We ran PBE0-D3(BJ)/SMD//B3LYP-D4 with no outer waters on the aqueous conversion of [Bi(H3SiO4)(OH)(H2O)5]⁺ (distorted pentagonal bipyramidal, singlet, ligand bound by 1 O, protonated at O ×3) to [Bi(H3SiO4)(OH)(H2O)3]⁺ (square pyramidal, singlet, ligand bound by 1 O, protonated at O ×3) (balanced by liquid water; ligand, in any protonation state: silicate) (remark: not checked against measurements) and found that its standard-state Gibbs free energy change (25 °C) is -18.6 kJ mol⁻¹.
We ran r2SCAN+rVV10//rev-vdW-DF2 on HCOOH* → COOH* + H* on Ru(0001) precovered with 5.9 CO/nm² (cell cross-section 1.02 nm^2) (remark: the same calculation in rev-vdW-DF2 missed its lab check on clean surfaces' barriers; the barrier may be too high, as the path starts above the reactants' lowest state; any barrier to entering the layer is left out) and found that its E_TS − E(gas-phase reactant) is -0.84 eV.
We ran RPBE on atomic N/Cu(110), clean surface (adsorbate density 0.93 nm^-2) and found that its shortest interfacial N-Cu bond, adsorbate N to substrate Cu is 1.98 Å.
When Hf on Al's site next to Zn on Al's site in α-Al2O3 (R-3c) (charge -1, spin 1/2, about C1 symmetry, nucleus: O with 2 Al at 1.78 to 1.88 Å, 1 Zn at 1.96 Å and 1 Hf at 2.13 Å, 2.13 Å from the atom with the most spin) is calculated with HSE06, the p-projected spin magnetization within the atom's PAW sphere is 0.009 electrons.
When a single Nb adatom on bare β-Mo2N(001) is calculated with RPBE (remark: the same calculation in r2SCAN+rVV10 missed its lab check on metal adatoms; the adatom is metastable, as it's lower once it enters or rearranges the surface), the energy of adsorption from the free atom (negative for stable adsorption) is -4.598 eV.
When the band of the O-H stretch of hydrogen-bonded OH bonded to two Hf (3 modes per cell) at the reacting site before the step N-H* + MoO2Cl2 → N-MoO2Cl* + HCl on aminated monoclinic HfO₂(001) with 3.8 bridging NH₂ and 3.8 bridging OH per nm² (supercell cross-section 1.1 nm²) is calculated with r2SCAN+rVV10 (remark: such values missed their lab check in r2SCAN+rVV10), the lowest harmonic frequency in the band is 3069 cm^-1 and the harmonic wave number of the uppermost mode in the band is 3082 cm^-1.
We ran r2SCAN+rVV10 on a surface Zn atom (bonded to 3 O, and to O of the adsorbate; 1.3 Å below the adsorbate-free surface's top heavy atom) beside intact adsorbed hexafluoroacetylacetone (enol) on hydroxylated wurtzite ZnO(0001), with 5.6 bridging OH per nm² (coverage 0.92 per nm²) (remark: the slab has an unscreened polarization field; a bond of the surface opens) and found that its minimum Zn–O bond length is 1.95 Å, its longest Zn–O bond length is 2.00 Å and its Zn–O(ads) bond length is 2.18 Å.
When Ta replacing Mg in orthorhombic MgZnO₂ (Pmc2₁) (alloy with ordered site occupancies) is calculated with HSE06 (remark: this charge state isn't settled), the d_NN(Ta–O) at q = +3 is 1.86 Å, the displacement of Ta from the lattice site in charge state +3 is 0.06 Å, the d_NN(Ta–O) at q = +2 is 1.92 Å and the displacement of Ta from the lattice site in charge state +2 is 0.14 Å.
We ran r2SCAN on interstitial O in cubic Y2O3 (Ia-3) (net spin 0 μB at charge 0 and 1 μB at charge -1, in a metastable form at charge 0) (remark: one charge is never the lowest (negative U); one vibration describes it poorly; the host also self-traps holes; such barriers missed their lab check, and real ones can be far lower) and found that its ΔE_b for hole capture, q = -1 (classical, from potential energy curves along the configuration coordinate) is 0.16 eV.
We ran G0W0@r2SCAN + r2SCAN relaxation energies on Pd at an interstitial site in LiNbO3-type LiTaO₃ (remark: a lower state may be missing; less sure for a partly filled d or f shell; an unsure finite-size correction; a charge may not be stable; the host's gap is unsure; the guest may have taken a host atom's site; not converged with the cell's size; not checked against measurements) and found that its ε(4+/3+) − E_v is 2.38 eV.
We ran PBEsol ΔSCF on r2SCAN+rVV10 geometries on a C atom (bonded to O and Co; one of 4 alike) of intact adsorbed dicobalt hexacarbonyl tert-butylacetylene on (111) surface of iridium with 25% of its fcc hollows occupied by oxygen in a 2×2 superstructure (0.98 nm⁻² coverage) (remark: not checked against measurements; at best metastable, as a reacted form is lower; a charge-transfer final state, so the main line may lie higher) and found that its core-level C 1s binding-energy shift (relative to C bonded to O and Co in gaseous CCTBA, a mean over 6 such atoms, after adding the adsorbate-free surface's work function) is -1.05 eV.
When the etch step (*O)2SiF2 + HCl(g) + NH3(g) → (*O)SiClF2 + *OH + NH3(g) (HCl breaking the Si-O back bond, with NH3 as the proton's relay; once the site has reacted with 1 HF) on hydroxylated α-cristobalite SiO₂(101) (4.9 OH/nm², single silanols) (supercell cross-section 1.63 nm²) is calculated with HSE06-D3(BJ)//r2SCAN+rVV10 (remark: not checked against measurements; a better way to the gas may need less), the desorption energy E_des of the volatile product is 0.73 eV.
We ran r2SCAN on Si occupying Co sites at the coincidence-lattice interface of B20-structured CoSi(001) against N-terminated TiN(111) (1.15 nm² per antisite atom, 6:15 surface unit cells, rotation angle 0°, misfit strains of 1.5% and -2.4% taken up by TiN) (remark: not checked against measurements; an idealized interface, with no sites tried inside the TiN; r2SCAN probably overstates its magnetism; may not be fully relaxed; the host has moments that may be an artifact; the interface was relaxed in a higher electronic state) and found that its E_seg^FS, antisite from bulk CoSi to the CoSi fracture surface (negative = binding) is -2.13 eV.
When gallium ad-atom on a single freestanding sheet of 2H-phase MoS₂ is calculated with HSE06 (remark: depends on the cell's size; not checked against measurements), the binding energy of the free neutral atom to the sheet (positive if bound) is 1.14 eV.
When Sr replacing Ga in beta-Ga₂O₃ (charge +1, spin 1, on the Ga site with 6 O at a mean 2.00 Å, about Cs symmetry, nucleus: Ga with 4 O at 1.81 to 1.89 Å, 1.89 Å from the atom with the most spin, mean of 2 alike) is calculated with DD-PBE0 on HSE06 geometries (remark: a lower, rearranged state exists; the isotropic part lacks core polarization), the isotropic hf interaction constant a of ⁶⁹Ga is -30.6 MHz and the ⁶⁹Ga anisotropic hyperfine parameter b (A∥ = a + 2b) is 0.65 MHz.
When Ce on Al's site in InAl3P4 (P-43m) (an ordered alloy, with the pure elements as reservoirs) is calculated with HSE06 (remark: a hybrid suits this metal reservoir poorly; not checked against measurements), the midgap formation energy is -0.50 eV, the ground-state defect charge for E_F − E_V = E_g/2 is 0.00 e and the E_f(q = 0, E_F = E_VBM) is -0.50 eV.